DFT results

formula, space group, system, functional, remark, result
amorphous SiO2 surface with 4.1 OH groups per nm², -, "band of the torsion of OH bonded to Si (mixed with the motion of the slab's own bonds; skeletal bend at Si bonded to four O; the lower in wavenumber of 2 such; one mode per cell) at the reacting site after the step O-H* + Hf(NEtMe)4 → O-Hf(NEtMe)3* + HNEtMe, A_cell = 1.5 nm²", rev-vdW-DF2, "not checked against measurements; one small patch, and a learned potential made the glass; the product may have lower forms; less sure, as it couples to atoms that were held", "infrared intensity (per cell, field normal to the surface) 0.0 km/mol"
the reactant complex of the gas-phase ligand exchange ZrCl4 + SiH3N(CH3)2 → Zr(N(CH3)2)Cl3 + SiH3Cl, -, singlet, ωB97X-D3(BJ), -, Si-Cl distance (bond that the reaction forms) 3.24 Å; Si-Cl Mayer bond order (bond that the reaction forms) 0.04
amorphous In-Ga-Zn oxide (In:Ga:Zn = 4:2:3), -, "In atom (bonded to 4 O at 2.04 to 2.10 Å), defect-free, quenched sample 6", r2SCAN, "such values missed their lab check, which had only other elements; a learned potential made the glass", quadrupole coupling C_Q of ¹¹⁵In 171 MHz; field-gradient asymmetry η 0.40
"clean Si(001)-(2×1) surface, εxx = εyy = +3.0%", -, "reaction C (second layer) + Si (top layer) → C (top layer) + Si (second layer) (direct exchange between the top two layers; the two bonded atoms swap places directly, with no adatom or vacancy to help), lateral cell area of 2.51 nm²", r2SCAN+rVV10, a bare dimer is flat rather than buckled in some state; on this stretched face a flat dimer may be lower; the surface rearranged as it relaxed, zero-point correction to the reaction energy 0.04 eV
a-In–Ga–Zn–O with cation ratio In:Ga:Zn = 10:1:1, -, "O atom (bonded to 3 In and 1 Ga; 2.86 Å from the defect) at an O vacancy (charge 0; the missing O was bonded to 4 In; nearest metals In at 1.7 Å, In at 2.3 Å, In at 2.6 Å, In at 2.7 Å and Ga at 3.4 Å)", LAK on r2SCAN geometries, such values missed their lab check; a learned potential made the glass; it may ionize in a larger cell, quadrupole coupling C_Q of ¹⁷O 0.98 MHz
layered hexagonal (held flat) GaN with Mg on 25% of the cation sites and Si on 25% of the cation sites, -, "stress-free, one quasi-random Ga24Mg12Si12N48 cell", r2SCAN+rVV10, not checked against measurements, energy relative to the wurtzite phase 405.9 meV per formula unit
"amorphous Si44O66 (SiOₓ, x = 1.5)", -, "reaction Si-O + H2O → Si-OH + H-O of one molecule with one Si-O bond, one bond chosen as representative, 1.6 Å long, coordination 4 O at the attacked Si and 2 Si at the leaving O, angle at that O 156°", PBE0-D3(BJ) on r2SCAN+rVV10 geometries, the glass is a bond-switching model; the attacked bond doesn't fully break, calculated gap of the cell at Γ (in the product) 4.61 eV
Si3N4 glass, -, "one H2 molecule, guest in the most stable position of one cell, its centre 2.46 Å from the nearest atom of the empty glass, nearest guest–host pair H–N at 2.21 Å", r2SCAN on r2SCAN+rVV10 geometries, "not checked against measurements; a learned potential made the glass; for the intact gas, which may also react with the glass", "solution energy (from the free gas, negative if bound) 0.29 eV"
amorphous In-Ga oxide (In:Ga = 1:5), -, "Ga atom (bonded to 4 O; 3.86 Å from the defect) at interstitial H (charge +1; as a hydroxyl; nearest metals In at 2.4 Å, Ga at 2.5 Å, In at 2.6 Å, Ga at 3.0 Å and Ga at 3.4 Å)", HSE06 on r2SCAN geometries, such values missed their lab check; a learned potential made the glass, quadrupole coupling C_Q of ⁷¹Ga -14.1 MHz
amorphous Ga-Zn-O with Ga:Zn = 1:2, -, "O atom (bonded to 1 Ga and 3 Zn; 2.98 Å from the defect) at an O vacancy holding one H (charge +1; as H on metal; the missing O was bonded to 2 Ga and 1 Zn; nearest metals Ga at 1.7 Å, Zn at 2.9 Å, Ga at 3.0 Å, Zn at 3.4 Å and Zn at 3.4 Å)", r2SCAN, "such values missed their lab check; a learned potential made the glass; the sign means little, as η is near 1", quadrupole coupling C_Q of ¹⁷O 3.44 MHz; field-gradient asymmetry η 0.98
the gas-phase ligand exchange MoF6 + AlCl3 → MoClF5 + AlCl2F, -, -, PW6B95-D3(BJ)//ωB97X-D3(BJ) (ωB97X-V for some structures), not checked against measurements, "transition-state enthalpy at 298 K (relative to the separated reactants, singlet path, step 1 of 2) -26.5 kJ/mol"
ZnGaInO4, "P2/m, #10", "P atom occupying an O lattice site, Ga and Zn ordered in rows, charge +2, spin 1/2, on the O site with 2 Ga and 2 Zn at a mean 2.03 Å, about C1 symmetry, nucleus: In with 6 O at 2.06 to 2.38 Å, 3.06 Å from the atom with the most spin", DD-PBE0 on HSE06 geometries, this charge is never the stable one; the isotropic part lacks core polarization, isotropic ¹¹⁵In hyperfine coupling a 78.4 MHz; axial ¹¹⁵In hyperfine coupling b (A∥ = a + 2b) 5.72 MHz
gas-phase reaction Ca(Me-amd)2 + H2O → Ca(OH)(Me-amd) + HMe-amd, -, "Me-amd: N,N'-dimethylacetamidinato", transition-state theory on ωB97M-V//PBE0-D3(BJ), not checked against measurements; the saddle lies below the separated products; the reactants first form a complex; the barrier from the reactants' complex may be much higher, log10 of the rate per molecule in s⁻¹ under 100 Pa of the co-reactant (200 °C) 5.2; log10 of the rate per molecule in s⁻¹ under 100 Pa of the co-reactant (300 °C) 5.9; log10 of the rate per molecule in s⁻¹ under 100 Pa of the co-reactant (400 °C) 6.4
germanium (100)-(2×1) surface with one OH group and one hydrogen atom per dimer and the groups lined up on one side of the row, -, "band of the antisymmetric N-C stretch of CH3 bonded to N (mixed with the skeletal bend at Hf bonded to three N and O; 3 modes per cell) at the reacting site after the step O-H* + Hf(NMe2)4 → O-Hf(NMe2)3* + HNMe2, A_cell = 1.3 nm²", PBEsol, "not checked against measurements; the product may have lower forms; rough, from few k-points", "infrared intensity (per cell, summed over both in-plane directions) 96 km/mol"
5-layer stack of WSe2 in AbA BcB CbC BcB CaC stacking, -, "stacking listed bottom to top, anions in uppercase", optB86b-vdW, not checked against measurements, spacing between the facing atomic planes of layers 1 and 2 (from the bottom) 3.198 Å; spacing between the facing atomic planes of layers 2 and 3 (from the bottom) 3.188 Å; spacing between the facing atomic planes of layers 3 and 4 (from the bottom) 3.189 Å; spacing between the facing atomic planes of layers 4 and 5 (from the bottom) 3.200 Å
theta-Al2O3, -, "complex formed by the O vacancy and a Si atom occupying an Al lattice site, most favourable atomic arrangement for each defect charge", DD-r2SCAN, not checked against measurements, relaxation volume (charge 0) -2.7 Å³